DFT results

- Ti2ScN (space group R-3m): PBEsol+SOC electronic DOS in a window of about ±0.2 eV centered on the Fermi energy 1.163 states/eV per atom
- Mo<sub>4</sub>WNb<sub>2</sub> (space group Fmm2), uniaxial strain ∥ [010]: +1.2%: DFT (r2SCAN) electronic DOS in a window of about ±0.2 eV centered on the Fermi energy 0.526 states/eV per atom, elastic strain energy 1.627 meV atom⁻¹, axial stress under uniaxial loading (tensile positive) 2.786 GPa
- Cu<sub>2</sub>Se<sub>3</sub> (space group R-3m), cell parameters taken from Cu<sub>2</sub>Te<sub>3</sub>: rMS-RPBEl electronic DOS in a window of about ±0.2 eV centered on the Fermi energy 0.553 states/eV per atom
- GeSi<sub>4</sub>C (space group Imm2), uniaxial strain ∥ [010]: +2.4%: AM05 electronic DOS in a window of about ±0.2 eV centered on the Fermi energy 0.033 states/eV per atom
- AlRhRuTi (space group F-43m), under biaxial strain of +1.2% in the (110) plane: TPSS electronic DOS in a window of about ±0.2 eV centered on the Fermi energy 0.066 states/eV per atom
- WMo5N3 (space group P3m1), +3% biaxial strain in the (0001) plane, other dimensions held: DFT (PBEsol) electronic DOS in a window of about ±0.2 eV centered on the Fermi energy 0.618 states/eV per atom, elastic strain energy 46.60 meV atom⁻¹, average in-plane stress (σ<sub>xx</sub> + σ<sub>yy</sub>)/2 (tensile > 0) 19.46 GPa
- V2W2Mo3 (space group C2/m): PBEsol+SOC electronic DOS in a window of about ±0.2 eV centered on the Fermi energy 0.521 states/eV per atom
- NiAuCu3In (space group P-6m2): hybrid DFT (HSE06) electronic DOS in a window of about ±0.2 eV centered on the Fermi energy 0.260 states/eV per atom
- Zn<sub>4</sub>RuLu (space group F-43m): revTPSS electronic DOS in a window of about ±0.2 eV centered on the Fermi energy 0.613 states/eV per atom
- W2Ru5Ni (space group Amm2), -2% biaxial strain in the (001) plane: HSEsol electronic DOS in a window of about ±0.2 eV centered on the Fermi energy 0.400 states/eV per atom
- Sn<sub>3</sub>Pd<sub>7</sub> (space group C2/m), under biaxial strain of +2% in the (001) plane: HSE03 electronic DOS in a window of about ±0.2 eV centered on the Fermi energy 0.341 states/eV per atom, elastic strain energy 7.741 meV atom⁻¹, average in-plane stress (σ<sub>xx</sub> + σ<sub>yy</sub>)/2 (tensile > 0) 3.215 GPa
- IrGe (space group Pnma), at 3 GPa: DFT (PBEsol) electronic DOS in a window of about ±0.2 eV centered on the Fermi energy 0.551 states/eV per atom
- ReB3 (space group R-3m), +1.5% biaxial strain in the (0001) plane: DFT (r2SCAN) electronic DOS in a window of about ±0.2 eV centered on the Fermi energy 0.340 states/eV per atom, elastic strain energy 6.568 meV atom⁻¹, average in-plane stress (σ<sub>xx</sub> + σ<sub>yy</sub>)/2 (tensile > 0) 7.571 GPa
- SnPdCu<sub>4</sub> (space group C2): DFT-LDA electronic DOS in a window of about ±0.2 eV centered on the Fermi energy 0.328 states/eV per atom
- MoZr<sub>2</sub>Sb (space group P4/mmm): WC electronic DOS in a window of about ±0.2 eV centered on the Fermi energy 0.693 states/eV per atom, mean carrier speed at the Fermi energy 4.112 10⁵ m/s
- Ni<sub>2</sub>HfSi<sub>2</sub> (space group I4/mmm), uniaxial strain ∥ [100]: -0.75%: DFT (PBEsol) electronic DOS in a window of about ±0.2 eV centered on the Fermi energy 0.531 states/eV per atom, elastic strain energy 0.420 meV atom⁻¹, axial stress under uniaxial loading (tensile positive) -1.285 GPa